Calculated properties

- Y4PdAg2Ga (R-3m), Cd atom occupying a Ga lattice site (CdGa), 1 out of 4: r²SCAN electronic density of states near the Fermi level (within about 0.4 eV) 0.618 states/eV per atom
- ZrTi7C4 (Pm), neutral vacancy on the Ti sublattice (VTi) (site 3 of 5), 36-atom supercell: r2SCAN+SOC electronic density of states near the Fermi level (within about 0.4 eV) 0.611 states/eV per atom
- Y4Au3Al (Pmm2), Cu atom occupying an Au lattice site (CuAu) (site 1 of 3), 1 out of 12: r²SCAN electronic density of states near the Fermi level (within about 0.4 eV) 0.788 states/eV per atom
- CaLa2Zn3 (P4/mmm): r²SCAN electronic density of states near the Fermi level (within about 0.4 eV) 0.767 states/eV per atom, VRH shear modulus G 24.73 GPa, VRH Young's modulus 62.23 GPa, elastic stiffness coefficient c11 64.94 GPa, elastic stiffness coefficient c12 35.26 GPa, elastic stiffness coefficient c13 29.36 GPa
- IrCo5Al2 (Amm2), neutral Co on the Al site (CoAl) (site 1 of 2), 32-atom supercell: GGA-PBEsol electronic density of states near the Fermi level (within about 0.4 eV) 1.240 states/eV per atom, spin polarization near EF -52.54 %, total magnetic moment per cell 30.48 μB, highest spin magnetic moment among all atomic sites 1.577 μB
- Cu3AsS4 (P-43m), Ir atom occupying a Cu lattice site (IrCu), 1 out of 12: GGA-PBEsol electronic density of states near the Fermi level (within about 0.4 eV) 0.394 states/eV per atom
- Ti3VC2P2 (P3m1), W substituting for V, 1 in 4: r2SCAN+rVV10 electronic density of states near the Fermi level (within about 0.4 eV) 0.372 states/eV per atom
- palladium silicide (Pd2Si) (Fm-3m), As atom occupying a Si lattice site (AsSi), 1 out of 8: r²SCAN electronic density of states near the Fermi level (within about 0.4 eV) 0.492 states/eV per atom
- V3CrMoAl (I4/mmm): LDA electronic density of states near the Fermi level (within about 0.4 eV) 0.905 states/eV per atom
- Sr2Mg5In3 (P-4m2), neutral In on the Sr site (InSr), 30-atom supercell: GGA-PBEsol electronic density of states near the Fermi level (within about 0.4 eV) 0.465 states/eV per atom
- Ni2AuIn2 (P3m1): r²SCAN electronic density of states near the Fermi level (within about 0.4 eV) 0.538 states/eV per atom
- Y2RhCoC (P4/mmm), neutral Rh on the Co site (RhCo), 30-atom supercell: r²SCAN electronic density of states near the Fermi level (within about 0.4 eV) 0.576 states/eV per atom
- MoSn5 (I4/mcm), neutral Mo on the Sn site (MoSn) (9-fold site), 24-atom supercell: HSE electronic density of states near the Fermi level (within about 0.4 eV) 0.363 states/eV per atom
- B5N4As (Imm2): r²SCAN electronic density of states near the Fermi level (within about 0.4 eV) 0.018 states/eV per atom
- YZr2Ga9 (P4/mmm): BEEF-vdW (remark: doubtful) electronic density of states near the Fermi level (within about 0.4 eV) 0.387 states/eV per atom
- Au7Bi (Fm-3m): r2SCAN+rVV10 electronic density of states near the Fermi level (within about 0.4 eV) 0.312 states/eV per atom
- TaRu2Rh (P4/mmm): r2SCAN+rVV10 electronic density of states near the Fermi level (within about 0.4 eV) 0.892 states/eV per atom
- Au4In5Sn3 (I-42m), Hg atom occupying an In lattice site (HgIn) (site 3 of 3), 20% Hg doping: HSE electronic density of states near the Fermi level (within about 0.4 eV) 0.285 states/eV per atom
- Ta3ReS6Se2 (Cm), Sb atom occupying a Se lattice site (SbSe), 1 out of 4: HISS electronic density of states near the Fermi level (within about 0.4 eV) 0.183 states/eV per atom
- Ca2Rh (I4/mcm): HSE electronic density of states near the Fermi level (within about 0.4 eV) 0.440 states/eV per atom
- NiAg2Cu4 (I4mm), neutral Ni on the Cu site (NiCu) (next to 12 Cu and 1 Ni), 35-atom supercell: HISS electronic density of states near the Fermi level (within about 0.4 eV) 0.223 states/eV per atom
- Mn3Fe8Si5 (Pm-3m), Ge atom occupying a Si lattice site (GeSi) (site 3 of 3), 10% Ge doping: GGA-PBEsol electronic density of states near the Fermi level (within about 0.4 eV) 0.677 states/eV per atom, spin polarization near EF 79.16 %, total magnetic moment per cell 18 μB, highest spin magnetic moment among all atomic sites 2.522 μB
- Pt9Pd2Zn (P4/mmm), neutral vacancy on the Pt sublattice (VPt) (site 3 of 4), 48-atom supercell: BEEF-vdW electronic density of states near the Fermi level (within about 0.4 eV) 1.216 states/eV per atom
- Ba2V5O9 (P4/mmm), N atom occupying an O lattice site (N(O)) (site 4 of 4), 1 out of 18: r²SCAN electronic density of states near the Fermi level (within about 0.4 eV) 0.351 states/eV per atom
- La2Fe4AsPN2 (Amm2): LDA electronic density of states near the Fermi level (within about 0.4 eV) 0.899 states/eV per atom, spin polarization near EF -30.69 %, highest spin magnetic moment among all atomic sites 1.875 μB
- BaNb7O9 (P4/mmm): GGA-PBEsol electronic density of states near the Fermi level (within about 0.4 eV) 0.280 states/eV per atom
- Ba6Au2Al (Fmmm), neutral vacancy on the Ba sublattice (VBa) (9-fold site), 27-atom supercell: r2SCAN+SOC electronic density of states near the Fermi level (within about 0.4 eV) 0.863 states/eV per atom
- Cu2Al3 (P-3m1), Sn substituting for Al (6-fold site), 1 in 18: r²SCAN electronic density of states near the Fermi level (within about 0.4 eV) 0.243 states/eV per atom
- IrRh2Al8 (P1): vdW-DF-cx electronic density of states near the Fermi level (within about 0.4 eV) 0.338 states/eV per atom
- SrGa3Al4 (P4/mmm): r²SCAN electronic density of states near the Fermi level (within about 0.4 eV) 0.242 states/eV per atom
- Sr2AuIn3 (Cm), Cd substituting for In (site 3 of 3), 1 in 12: mBEEF electronic density of states near the Fermi level (within about 0.4 eV) 0.440 states/eV per atom
- Ti2TaNb3 (P-1): r²SCAN electronic density of states near the Fermi level (within about 0.4 eV) 1.395 states/eV per atom